Within HSE, a disordered solid solution of Cu2Cd0.75Zn0.25GeS4 in Pmn21 is found to have a calculated band-gap energy (incl. SOC) of 1.69 eV and a calculated bowing parameter b of the energy gap of 0.00 eV.
An O-site vacancy in holmium orthoarsenate in I41/amd was studied in r2SCAN with HSE06 band edges (remark: further charges may be stable; 4f levels left out), where its charge-state transition level (2+/0) referenced to the VBM equals 2.08 eV and its charge-state transition level (2+/0) under the CBM equals 3.99 eV.